Calculated properties

Q: What does transition-state theory on rev-vdW-DF2//r²SCAN+rVV10 give for bis(ethylcyclopentadienyl)ruthenium adsorbed on a full inhibitor layer of imidazole (bound by imidazole → C3H3N2* + ½ H2; 4.4 per nm²), less one molecule per cell, on bare Ru(0001) (1.57 nm² cell) (remark: not checked against measurements; with estimated vibrations)?
A: The kB T² d ln k_des/dT for molecular desorption at 250 °C is 0.68 eV, the common logarithm of k_des in s⁻¹ for the molecularly adsorbed species leaving intact at 150 °C is 10.1, the common logarithm of k_des in s⁻¹ for the molecularly adsorbed species leaving intact at 250 °C is 11.7 and the common logarithm of k_des in s⁻¹ for the molecularly adsorbed species leaving intact at 350 °C is 12.7.

Task: estimate the transition-state theory on optB88-vdW//r²SCAN+rVV10 result for H2 adsorbed on amorphous Si3N4 with 4.3 NH2 and 4.3 NH per nm², carrying the product of N-H* + Ru(EtCp)(NC4H4) → N-Ru(EtCp)* + pyrrole (1.16 nm² cell) (remark: not checked against measurements; one patch of a glass that a learned potential made; the precursor's own reaction is doubtful; the slab has a lower form).
Answer: kB T² d ln k_des/dT for molecular desorption at 250 °C 0.04 eV, common logarithm of k_des in s⁻¹ for the molecularly adsorbed species leaving intact at 150 °C 12.4, common logarithm of k_des in s⁻¹ for the molecularly adsorbed species leaving intact at 250 °C 12.5, common logarithm of k_des in s⁻¹ for the molecularly adsorbed species leaving intact at 350 °C 12.5 and common logarithm of k_des in s⁻¹ for the molecularly adsorbed species leaving intact at 450 °C 12.6

Task: estimate the transition-state theory on rev-vdW-DF2//r²SCAN+rVV10 result for Mo(CO)6 adsorbed on a full inhibitor layer of trichloro(propyl)silane (bound by Si(nPr)Cl3 → SiC3H7Cl2* + Cl*; 1.7 per nm²), less one molecule per cell, on TiN (100), bare (1.78 nm² cell) (remark: not checked against measurements; its electronic state is in doubt; with estimated vibrations).
Answer: kB T² d ln k_des/dT for molecular desorption at 250 °C 1.01 eV, common logarithm of k_des in s⁻¹ for the molecularly adsorbed species leaving intact at 150 °C 6.9, common logarithm of k_des in s⁻¹ for the molecularly adsorbed species leaving intact at 250 °C 9.2 and common logarithm of k_des in s⁻¹ for the molecularly adsorbed species leaving intact at 350 °C 10.7

Q: What does transition-state theory on optB88-vdW//r²SCAN+rVV10 give for tetraisopropoxohafnium adsorbed on bare cubic TaN(100), distorted (1.54 nm² cell) (remark: not checked against measurements; a structure isn't fully relaxed; its electronic state is in doubt; the ideal slab's distortion is peculiar to this cell)?
A: The kB T² d ln k_des/dT for molecular desorption at 250 °C is 4.43 eV, the common logarithm of k_des in s⁻¹ for the molecularly adsorbed species leaving intact at 150 °C is -29.7, the common logarithm of k_des in s⁻¹ for the molecularly adsorbed species leaving intact at 250 °C is -19.5, the common logarithm of k_des in s⁻¹ for the molecularly adsorbed species leaving intact at 350 °C is -12.7 and the common logarithm of k_des in s⁻¹ for the molecularly adsorbed species leaving intact at 450 °C is -7.8.

Task: estimate the transition-state theory on optB88-vdW//r²SCAN+rVV10 result for tricarbonyl(trimethylenemethane)ruthenium adsorbed on bare Rh(111) (0.99 nm² cell) (remark: not checked against measurements; its electronic state is in doubt; r2SCAN+rVV10's magnetism here may be an artefact).
Answer: kB T² d ln k_des/dT for molecular desorption at 250 °C 2.72 eV, common logarithm of k_des in s⁻¹ for the molecularly adsorbed species leaving intact at 150 °C -13.1, common logarithm of k_des in s⁻¹ for the molecularly adsorbed species leaving intact at 250 °C -6.9, common logarithm of k_des in s⁻¹ for the molecularly adsorbed species leaving intact at 350 °C -2.7 and common logarithm of k_des in s⁻¹ for the molecularly adsorbed species leaving intact at 450 °C 0.3

Q: What does transition-state theory on r²SCAN+rVV10 give for Mo(CO)6 adsorbed on NH₂-terminated α-cristobalite SiO₂(101) (4.9 NH₂/nm²) (1.63 nm² cell) (remark: not checked against measurements; the slab has a lower form; the surface is metastable, as it has a lower form)?
A: The kB T² d ln k_des/dT for molecular desorption at 250 °C is 0.41 eV, the log10(ν_des / s⁻¹) for desorption of the intact molecule at 250 °C is 16.7, the common logarithm of k_des in s⁻¹ for the molecularly adsorbed species leaving intact at 150 °C is 11.8 and the common logarithm of k_des in s⁻¹ for the molecularly adsorbed species leaving intact at 250 °C is 12.7.

Task: estimate the transition-state theory on r²SCAN+rVV10 result for Si(NCO)4 adsorbed on clean (111) facet of Cu (0.88 nm² cell).
Answer: kB T² d ln k_des/dT for molecular desorption at 250 °C 0.70 eV, log10(ν_des / s⁻¹) for desorption of the intact molecule at 250 °C 17.4, common logarithm of k_des in s⁻¹ for the molecularly adsorbed species leaving intact at 150 °C 9.0, common logarithm of k_des in s⁻¹ for the molecularly adsorbed species leaving intact at 250 °C 10.7, common logarithm of k_des in s⁻¹ for the molecularly adsorbed species leaving intact at 350 °C 11.7 and common logarithm of k_des in s⁻¹ for the molecularly adsorbed species leaving intact at 450 °C 12.5

Q: What does transition-state theory on rev-vdW-DF2//r²SCAN+rVV10 give for MoF6 adsorbed on a full inhibitor layer of bis(dimethylamino)dimethylsilane (bound by SiMe2(NMe2)2 → SiC6H17N2* + ½ H2; 2.0 per nm²) on clean (110) facet of Mo (1.54 nm² cell) (remark: not checked against measurements; the adsorbed precursor is ionized, so this holds only at about one per cell; with estimated vibrations)?
A: The kB T² d ln k_des/dT for molecular desorption at 400 °C is 2.03 eV, the common logarithm of k_des in s⁻¹ for the molecularly adsorbed species leaving intact at 250 °C is -4.3, the common logarithm of k_des in s⁻¹ for the molecularly adsorbed species leaving intact at 400 °C is 0.1 and the common logarithm of k_des in s⁻¹ for the molecularly adsorbed species leaving intact at 550 °C is 2.9.

Task: estimate the transition-state theory on HSE06-D3(BJ)//r²SCAN+rVV10 result for bis(ethylcyclopentadienyl)ruthenium adsorbed on a full inhibitor layer of butylphosphonic acid (bound by BuPO3H2 + OH* → PC4H10O3* + H2O; 3.4 per nm²), less one molecule per cell, on native oxide of molybdenum, modeled as amorphous MoO₃ with 4.1 OH per nm² (1.46 nm² cell) (remark: not checked against measurements; its electronic state is in doubt; may be too low, as electrons probably enter the slab's coarsely sampled conduction band; one patch of a glass that a learned potential made; the reference layer relaxed to a lower form; with estimated vibrations).
Answer: kB T² d ln k_des/dT for molecular desorption at 250 °C 0.82 eV, common logarithm of k_des in s⁻¹ for the molecularly adsorbed species leaving intact at 150 °C 8.4, common logarithm of k_des in s⁻¹ for the molecularly adsorbed species leaving intact at 250 °C 10.3 and common logarithm of k_des in s⁻¹ for the molecularly adsorbed species leaving intact at 350 °C 11.6

Q: What does transition-state theory on ωB97M-V//r²SCAN+rVV10 give for butylsilane adsorbed on OH-terminated amorphous HfO₂ (6.7 OH nm⁻²) (1.19 nm² cell) (remark: not checked against measurements; one patch of a glass that a learned potential made)?
A: The kB T² d ln k_des/dT for molecular desorption at 250 °C is 0.83 eV, the common logarithm of k_des in s⁻¹ for the molecularly adsorbed species leaving intact at 150 °C is 7.3, the common logarithm of k_des in s⁻¹ for the molecularly adsorbed species leaving intact at 250 °C is 9.3, the common logarithm of k_des in s⁻¹ for the molecularly adsorbed species leaving intact at 350 °C is 10.5 and the common logarithm of k_des in s⁻¹ for the molecularly adsorbed species leaving intact at 450 °C is 11.4.

Q: What does transition-state theory on optB88-vdW//r²SCAN+rVV10 give for dimethylbis(methylcyclopentadienyl)hafnium adsorbed on disordered RuO2 layer on Ru(0001), with 3.8 OH per nm² (a model of ruthenium's native oxide) (1.57 nm² cell) (remark: not checked against measurements; its electronic state is in doubt; one patch of a glass that a learned potential made)?
A: The kB T² d ln k_des/dT for molecular desorption at 250 °C is 1.24 eV, the common logarithm of k_des in s⁻¹ for the molecularly adsorbed species leaving intact at 150 °C is 4.8, the common logarithm of k_des in s⁻¹ for the molecularly adsorbed species leaving intact at 250 °C is 7.7, the common logarithm of k_des in s⁻¹ for the molecularly adsorbed species leaving intact at 350 °C is 9.6 and the common logarithm of k_des in s⁻¹ for the molecularly adsorbed species leaving intact at 450 °C is 10.9.

Task: estimate the transition-state theory on HSE06-D3(BJ)//r²SCAN+rVV10 result for bis(ethylcyclopentadienyl)ruthenium adsorbed on a full inhibitor layer of 3-hexyne (bound by hexyne + H* → C6H11*; 2.8 per nm²) on Cu₂O(100) with 5.6 bridging OH/nm² (model of native copper oxide) (1.43 nm² cell) (remark: not checked against measurements; with estimated vibrations).
Answer: kB T² d ln k_des/dT for molecular desorption at 250 °C 0.64 eV, common logarithm of k_des in s⁻¹ for the molecularly adsorbed species leaving intact at 150 °C 10.6, common logarithm of k_des in s⁻¹ for the molecularly adsorbed species leaving intact at 250 °C 12.1 and common logarithm of k_des in s⁻¹ for the molecularly adsorbed species leaving intact at 350 °C 13.1